DFT results

orthorhombic ordered InTe0.5S0.5 (space group Pmn2_1, #31), neutral antisite sulfur on the indium sublattice (S_In) (next to 1 In, 1 S and 2 Te), 32-atom simulation cell, with respect to the elemental phases / HSE (remark: doubtful: it includes the strain energy of another functional's geometry) / formation enthalpy: 2.3 eV
CdI2-type silicon disulfide / LDA / computed largest gap near E_F: 1.202 eV / computed E_LUMO − E_HOMO: 1.202 eV
orthorhombic ordered LaPdSi0.5Ge1.5 (space group Amm2, #38) / r²SCAN+SOC / electronic DOS in a window of about ±0.4 eV centered on the Fermi energy: 0.399 states/eV per atom
Fe2Zr3Si4, (010)-oriented film, ≈8-Å-thick layer with the outermost Fe substituted by Cu, indices in the ordered crystal's lattice basis / HISS / electron work function: 4.4 eV
monoclinic Cd2Zn2Hg2S3Se3 (space group Cm, #8) / LDA / V/N: 24 Å3/atom
Ti8C5O3 (space group R-3m), neutral Ti vacancy (next to 4 C and 2 O), 32-atom cell, from the pure elements / r²SCAN / formation enthalpy: 4.9 eV
monoclinic BaSrAgB2S6 (space group Cm, #8) / r²SCAN / V/N: 22 Å3/atom
tetragonal CuAl2AsSe2 (space group I-4m2, #119) / GGA-PBEsol / θ_D^el: 318.3 K
VRh (space group P4/mmm), Ag substituting for V, 1 in 16 / HSE / ΔE_sub: 1.6 eV
Ir4Rh5 (space group I4/mmm), (100) surface, 8.1 Å film / GGA-PBEsol / electron work function: 4.8 eV
CsSnFBr2 (space group P21/m), (010) surface, 8.7 Å film / r²SCAN (remark: doubtful: the cells may differ in a second way, such as a distortion that only some of them made, so their differences needn't come from the stated change) / CBM depth below vacuum: 2.3 eV
rhombohedral Ba6IrPtAu2 (space group R3, #146) / TM (remark: doubtful: it includes the strain energy of another functional's geometry) / formation energy from the elements: -0.3 eV per atom
tetragonal ordered RbCl0.8I0.2 (space group I4/mmm, #139) / TASK / harmonic mean of the directional hole effective masses: 1.325 m0
tetragonal YSc2N3(100) surface (space group P4/nmm, #129), 9.8-Å-thick slab / HSE / CBM depth below vacuum: 2.2 eV
rhombohedral SrMg9Y2 (space group R-3m, #166), neutral yttrium vacancy (V_Y), cell size N_atoms = 48 / r²SCAN / average outward relaxation of the first-neighbor shell around the defect: 0.039 Å / largest displacement of a host atom: 0.063 Å
monoclinic Cr16CoNi (space group C2/m, #12) / BEEF-vdW / net magnetic moment μ: 0.2 Bohr magnetons per atom
trigonal Ga8TaTe7 (space group P-3m1, #164), widely separated impurity pair / PET-OMAD-S (machine-learned potential) (remark: doubtful: it includes the strain energy of another functional's geometry) / energy of the pair relative to the two isolated defects: -3.173 eV
MgZn4S4Te (space group R3m) / HSE / computed electronic band gap: 1.3 eV
rhombohedral BaLa2Co (space group R3m, #160) / GGA-PBEsol / V/N: 35 Å3/atom
PbHg4Se5 (space group Imm2) / GGA-PBEsol (remark: without LO-TO splitting) / highest-frequency Γ mode without LO–TO splitting: 171 cm-1
monoclinic Ba3Pt7Sn2 (space group C2/m, #12) / GGA-PBEsol / electronic DOS in a window of about ±0.4 eV centered on the Fermi energy: 0.403 states/eV per atom
Cu6InSi (space group Pmm2) / HSE / electronic DOS in a window of about ±0.4 eV centered on the Fermi energy: 0.229 states/eV per atom
In3Ga2PAs4 (space group Cm), (010) surface, 8.3 Å film / r²SCAN+rVV10 / ionization potential (IP): 5.3 eV
triclinic LiMnPO5 (space group P-1, #2) / DD-RSH-CAM / computed largest gap near E_F: 3.633 eV / computed E_LUMO − E_HOMO: 3.633 eV / maximum local spin moment: 2.791 Bohr magnetons
rhombohedral YZnAsO(11-20) surface (space group R-3m, #166), 7.8-Å-thick slab / LDA / ionization potential (IP): 4.3 eV
tetragonal CaMg2Cu4(101) surface (space group I4/mcm, #140), 11.1-Å-thick slab / SevenNet-0 (machine-learned potential) / E_surf: 0.8 J m⁻²
tetragonal NiCu3 (space group I4/mmm, #139), neutral antisite copper on the nickel sublattice (Cu_Ni), cell size N_atoms = 32 / r²SCAN / average outward relaxation of the first-neighbor shell around the defect: 0.010 Å / largest displacement of a host atom: 0.010 Å
SrPdPb3 (space group Fmm2) / HSE / electronic DOS in a window of about ±0.4 eV centered on the Fermi energy: 0.328 states/eV per atom
orthorhombic Au4Cu3Ga (space group Fmmm, #69) / r²SCAN / density: 14.53 g/cm³ / average nearest-neighbour interatomic distance: 2.683 Å / mean nearest-neighbour (NN) distance of gallium for a coordination number of 12: 2.808 Å
orthorhombic ordered CuAl0.5Ga0.5O2 (space group Imm2, #44) / SevenNet-l3i5 (machine-learned potential) / polycrystalline shear modulus in the Voigt-Reuss-Hill approximation: 62.34 GPa / E_Hill: 165.4 GPa / highest phonon frequency at q = 0 for the cell used in the calculation: 737.5 cm-1 / formation energy referenced to the P63/mmc phases of CuAlO2 and CuGaO2: 5.501 meV per atom / Poisson's ratio (Voigt–Reuss–Hill average): 0.327 / longitudinal sound speed in the polycrystalline material: 6.605 km s⁻¹
Hf4RuRh3 (space group I4/mmm) / LDA / electronic DOS in a window of about ±0.2 eV centered on the Fermi energy: 0.819 states/eV per atom
Zr2TiGa2 (space group C2/m), Mo substituting for Ti, 1 in 7 / GGA-PBEsol / ΔE_sub: 0.4 eV